Compound & Functional & Remark & Result \\
\hline
GaAs/GaP0.625Sb0.375 on GaAs(110) & HSE06 with spin–orbit coupling & - & barrier height for electrons going from GaAs to GaP0.625Sb0.375 0.317 eV; computed Eg(GaP0.625Sb0.375) 1.362 eV \\
In0.5Al0.5As0.25P0.75/InAlP (In fraction 0.375) heterojunction on a (001) GaAs substrate & HSE06 with spin–orbit coupling & - & barrier height for electrons going from In0.5Al0.5As0.25P0.75 to In0.375Al0.625P -0.102 eV \\
GeSn (Sn fraction 0.125)/SiGe (Ge fraction 0.84375) heterojunction on a (001) Ge substrate & HSE06 with spin–orbit coupling & the electron barrier from the first layer into the second missed its lab check & barrier height for electrons going from Ge0.875Sn0.125 to Si0.15625Ge0.84375 0.074 eV; computed Eg(Ge0.875Sn0.125) 0.461 eV \\
In0.0625Ga0.9375N/In0.375Al0.625N on In0.375Al0.625N(0001) & HSE06 with spin–orbit coupling & the electron barrier from the first layer into the second missed its lab check & barrier height for electrons going from In0.0625Ga0.9375N to In0.375Al0.625N -0.084 eV \\
In0.5625Al0.4375P/AlAs on In0.5625Al0.4375P(001) & HSE06 with spin–orbit coupling & - & barrier height for electrons going from In0.5625Al0.4375P to AlAs -0.149 eV \\
In0.0625Ga0.9375N/In0.25Al0.5Ga0.25N on ZnO(10−10) & HSE06 with spin–orbit coupling & the electron barrier from the first layer into the second missed its lab check & barrier height for electrons going from In0.0625Ga0.9375N to In0.25Al0.5Ga0.25N -0.020 eV \\
GaPSb (Sb fraction 0.6875)/InGaAs (In fraction 0.375) heterojunction on a (110) InP substrate & HSE06 with spin–orbit coupling & - & barrier height for electrons going from GaP0.3125Sb0.6875 to In0.375Ga0.625As -0.778 eV; computed Eg(GaP0.3125Sb0.6875) 0.924 eV \\
In0.25Al0.75As0.125P0.875/In0.0625Al0.9375P0.6875Sb0.3125 heterojunction on a (001) GaAs substrate & HSE06 with spin–orbit coupling & - & barrier height for electrons going from In0.25Al0.75As0.125P0.875 to In0.0625Al0.9375P0.6875Sb0.3125 -0.030 eV \\
In0.25Al0.75As0.375P0.625/AlGaAs (Al fraction 0.5) heterojunction on a (001) In0.5625Al0.4375P substrate & HSE06 with spin–orbit coupling & - & barrier height for electrons going from In0.25Al0.75As0.375P0.625 to Al0.5Ga0.5As 0.293 eV \\
InAs0.6875Sb0.3125/GaSb on InAs0.6875Sb0.3125(001) & HSE06 with spin–orbit coupling & - & barrier height for electrons going from InAs0.6875Sb0.3125 to GaSb 0.596 eV; computed Eg(InAs0.6875Sb0.3125) 0.073 eV \\
GaAs/GaPSb (Sb fraction 0.4375) heterojunction on a (110) GaAs substrate & HSE06 with spin–orbit coupling & the electron barrier from the first layer into the second and hole barrier from the first layer into the second missed their lab checks & barrier height for electrons going from GaAs to GaP0.5625Sb0.4375 0.292 eV \\
In0.3125Al0.375Ga0.3125As0.25Sb0.75/InAs on InAs(001) & HSE06 with spin–orbit coupling & - & barrier height for electrons going from In0.3125Al0.375Ga0.3125As0.25Sb0.75 to InAs -0.986 eV; computed Eg(In0.3125Al0.375Ga0.3125As0.25Sb0.75) 0.877 eV \\
In0.25Al0.6875Ga0.0625N/In0.1875Al0.5Ga0.3125N on GaN(10−10) & HSE06 with spin–orbit coupling & - & barrier height for electrons going from In0.25Al0.6875Ga0.0625N to In0.1875Al0.5Ga0.3125N 0.051 eV \\
In0.4375Al0.5625As0.5P0.5/InP heterojunction on a (001) In0.375Ga0.625As substrate & HSE06 with spin–orbit coupling & - & barrier height for electrons going from In0.4375Al0.5625As0.5P0.5 to InP -0.501 eV \\
InP/In0.5625Al0.4375P0.9375Sb0.0625 on InP(001) & HSE06 with spin–orbit coupling & - & barrier height for electrons going from InP to In0.5625Al0.4375P0.9375Sb0.0625 0.472 eV; computed Eg(In0.5625Al0.4375P0.9375Sb0.0625) 1.824 eV \\
Al0.75Ga0.25P0.6875Sb0.3125/AlP0.8125Sb0.1875 on GaAs(001) & HSE06 with spin–orbit coupling & the electron barrier from the first layer into the second and hole barrier from the first layer into the second missed their lab checks & barrier height for electrons going from Al0.75Ga0.25P0.6875Sb0.3125 to AlP0.8125Sb0.1875 -0.246 eV \\
In0.125Ga0.875N/In0.25Al0.4375Ga0.3125N on In0.125Ga0.875N(0001) & HSE06 with spin–orbit coupling & the electron barrier from the first layer into the second missed its lab check & barrier height for electrons going from In0.125Ga0.875N to In0.25Al0.4375Ga0.3125N 0.112 eV \\
In0.5625Ga0.4375P/GaP0.625Sb0.375 on In0.0625Al0.9375P(001) & HSE06 with spin–orbit coupling & the electron barrier from the first layer into the second and hole barrier from the first layer into the second missed their lab checks & barrier height for electrons going from In0.5625Ga0.4375P to GaP0.625Sb0.375 -0.080 eV \\
GaAs/AlPSb (Sb fraction 0.5625) heterojunction on a (001) GaAs substrate & HSE06 with spin–orbit coupling & the electron barrier from the first layer into the second and hole barrier from the first layer into the second missed their lab checks & barrier height for electrons going from GaAs to AlP0.4375Sb0.5625 -0.077 eV; barrier height for holes going from GaAs to AlP0.4375Sb0.5625 -0.151 eV \\
Si/SiSn (Sn fraction 0.125) heterojunction on a (001) Si substrate & HSE06 with spin–orbit coupling & the electron barrier from the first layer into the second missed its lab check & barrier height for electrons going from Si to Si0.875Sn0.125 -0.058 eV; barrier height for holes going from Si to Si0.875Sn0.125 -0.424 eV \\
AlAs/InAlP (In fraction 0.4375) heterojunction on a (110) GaAs substrate & HSE06 with spin–orbit coupling & - & barrier height for electrons going from AlAs to In0.4375Al0.5625P 0.028 eV \\
InAlN (In fraction 0.25)/GaN heterojunction on a (0001) GaN substrate & HSE06 with spin–orbit coupling & the electron barrier from the first layer into the second missed its lab check & barrier height for electrons going from In0.25Al0.75N to GaN -0.030 eV \\
In0.5625Ga0.4375P0.375Sb0.625/GaSb on GaSb(001) & HSE06 with spin–orbit coupling & - & barrier height for electrons going from In0.5625Ga0.4375P0.375Sb0.625 to GaSb 0.274 eV; computed Eg(In0.5625Ga0.4375P0.375Sb0.625) 0.551 eV \\
In0.4375Al0.5Ga0.0625As0.1875P0.0625Sb0.75/In0.25Al0.25Ga0.5P0.25Sb0.75 heterojunction on a (110) GaSb substrate & HSE06 with spin–orbit coupling & - & barrier height for electrons going from In0.4375Al0.5Ga0.0625As0.1875P0.0625Sb0.75 to In0.25Al0.25Ga0.5P0.25Sb0.75 -0.241 eV; computed Eg(In0.4375Al0.5Ga0.0625As0.1875P0.0625Sb0.75) 1.036 eV \\
AlGaAs (Al fraction 0.625)/In0.25Al0.75As0.375P0.625 heterojunction on a (001) GaAs substrate & HSE06 with spin–orbit coupling & - & barrier height for electrons going from Al0.625Ga0.375As to In0.25Al0.75As0.375P0.625 -0.222 eV \\
Si0.59375Ge0.28125Sn0.125/Ge on Ge(001) & HSE06 with spin–orbit coupling & the electron barrier from the first layer into the second missed its lab check & barrier height for electrons going from Si0.59375Ge0.28125Sn0.125 to Ge 0.187 eV \\
SiGe (Ge fraction 0.90625)/InAlP (In fraction 0.4375) heterojunction on a (110) Ge substrate & HSE06 with spin–orbit coupling & this method failed a lab check: barrier for electrons & barrier height for electrons going from Si0.09375Ge0.90625 to In0.4375Al0.5625P 0.156 eV \\
GeSn (Sn fraction 0.125)/SiGe (Ge fraction 0.625) heterojunction on a (001) Ge substrate & HSE06 with spin–orbit coupling & the electron barrier from the first layer into the second missed its lab check & barrier height for electrons going from Ge0.875Sn0.125 to Si0.375Ge0.625 -0.169 eV; computed Eg(Ge0.875Sn0.125) 0.461 eV \\
Si0.875Sn0.125/Si0.1875Ge0.8125 on Ge(001) & HSE06 with spin–orbit coupling & - & barrier height for electrons going from Si0.875Sn0.125 to Si0.1875Ge0.8125 0.466 eV; barrier height for holes going from Si0.875Sn0.125 to Si0.1875Ge0.8125 -0.348 eV; computed Eg(Si0.875Sn0.125) 0.733 eV \\
Si0.75Ge0.25/Si0.90625Sn0.09375 on Si0.75Ge0.25(110) & HSE06 with spin–orbit coupling & the electron barrier from the first layer into the second missed its lab check & barrier height for electrons going from Si0.75Ge0.25 to Si0.90625Sn0.09375 -0.120 eV; barrier height for holes going from Si0.75Ge0.25 to Si0.90625Sn0.09375 -0.079 eV; computed Eg(Si0.90625Sn0.09375) 0.852 eV \\
InAlP (In fraction 0.5)/GaAs0.8125P0.125Sb0.0625 heterojunction on a (110) GaAs substrate & HSE06 with spin–orbit coupling & the electron barrier from the first layer into the second and hole barrier from the first layer into the second missed their lab checks & barrier height for electrons going from In0.5Al0.5P to GaAs0.8125P0.125Sb0.0625 -0.172 eV \\
In0.25Al0.5625Ga0.1875N/GaN heterojunction on a (0001) GaN substrate & HSE06 with spin–orbit coupling & the electron barrier from the first layer into the second missed its lab check & barrier height for electrons going from In0.25Al0.5625Ga0.1875N to GaN 0.150 eV \\